The reaction O-H* + Ru(dmbd)(CO)3 → O-Ru(CO)3(dmbd·H)* (Ru(dmbd)(CO)3 = tricarbonyl(2,3-dimethylbutadiene)ruthenium) on amorphous HfO2 with 6.7 OH/nm² (A = 1.19 nm², P = 10 Pa) was studied in transition-state theory on rev-vdW-DF2//r2SCAN+rVV10 (remark: this method missed its lab check on sticking probabilities; a lower path may exist; one patch of a glass that a learned potential made; the product can fall back, so it assumes a further step that takes 1 s; with estimated vibrations), where its log10(net TOF / s⁻¹) at 150 °C, without competing reactions equals -16.7, its log10(net TOF / s⁻¹) at 250 °C, without competing reactions equals -16.3, its log10(net TOF / s⁻¹) at 350 °C, without competing reactions equals -16.0 and its log10(net TOF / s⁻¹) at 450 °C, without competing reactions equals -15.7.
a vanadium–vacancy pair, with V substituting for Mo and the vacancy on the S sublattice, in free-standing single-layer 2H-MoS2 was studied in HSE06 (remark: such values missed their lab check), where its (-1/-2) charge transition level above the VBM equals 2.53 eV, its (-1/-2) charge transition level below the CBM equals -0.30 eV and its vacuum-referenced (-1/-2) charge transition level equals -3.85 eV.
Within r2SCAN+rVV10, the antipolar Pbca phase of ZrO2 with Gd substituted on 6.25% of the cation sites and 1.56% of the O sites vacant for charge compensation (epitaxially strained to the (001) plane of the polar phase at +2% biaxial strain, in its own lowest-energy orientation, single Zr30Gd2O63 SQS) is found to have a Gd effective coordination number of 6.4, an average bond distance of Gd to its bonded neighbors of 2.306 Å, a Zr effective coordination number of 6.7, an average bond distance of Zr to its bonded neighbors of 2.159 Å, an O effective coordination number of 3.4 and an average bond distance of O to its bonded neighbors of 2.162 Å.
Within HSE06, F_C in diamond (C) (ground-state configuration in each charge state) is found to have a relaxation volume at charge -1, Fermi level at the top of the valence band of 7.2 Å³, a ΔV_rel (q = -1, E_F = E_C) of 6.3 Å³, a ∂E^f/∂ε_biax, (001) plane, tensile ε > 0, q = -1, E_F = VBM of -372 meV/%, a dE_f/dε for uniaxial stress ∥ [110] (ε > 0 in tension, q = -1, E_F = E_VBM, min. over orientations) of -237 meV/% and a max. dE_f/dε over orientations (uniaxial stress ∥ [110], tensile ε > 0, q = -1, E_F = E_VBM) of -131 meV/%.
The etch step (*O)3Si(CF3) + H2O(g) → (*O)2Si(CF3)(OH) + *OH (H2O breaking the Si-O back bond) on single-silanol-terminated (101) surface of α-cristobalite SiO2 with a hydroxyl density of 4.9 nm⁻² (1.63 nm² surface cell) was studied in rev-vdW-DF2//r2SCAN+rVV10 (remark: r2SCAN+rVV10 missed its lab check on barriers; a higher saddle may lie on the way), where its activation barrier relative to the adsorbed reactants equals 1.36 eV, its transition state energy E_TS referenced to the free reactants equals 0.82 eV and its reverse activation energy equals 0.85 eV.
the gas-phase dissociative ionization e⁻ + PCl2(OtBu) → PCl2⁺ + OtBu + 2 e⁻ was studied in B2GP-PLYP-D3(BJ)//ωB97X-D3(BJ) (remark: not checked against measurements), where its minimum energy thermochemically required for the reaction at 0 K equals 12.31 eV.
Within PBEsol ΔSCF on r2SCAN+rVV10 geometries, a surface Ti atom (bonded to 5 N, and to Xe of the adsorbate; 0.1 Å below the adsorbate-free surface's top heavy atom) beside reacted XeF2 (split into Xe (on Ti) and 2 × F (on Ti)) on pristine TiN(100) (surface coverage 0.86 nm⁻²) (remark: its lab check passed, but had no case like this; other products may be lower) is found to have a Ti 2p3/2 BE shift from the substrate signal of 0.05 eV.
Be_Ga in zincblende AsGa (F-43m) ([defect] = 1×10²⁰ cm⁻³, q = -1, ignoring scattering from mobile carriers) was studied in HSE06 (partly with r2SCAN force constants) + T-matrix and Boltzmann transport (remark: the same calculation in r2SCAN missed its lab check on dopants that give free carriers; the defect's scattering is probably a little low), where its lattice thermal conductivity κ_L at 200 K equals 52.9 W/(m·K), its lattice thermal conductivity κ_L at 400 K equals 26.9 W/(m·K) and its lattice thermal conductivity κ_L at 600 K equals 17.9 W/(m·K).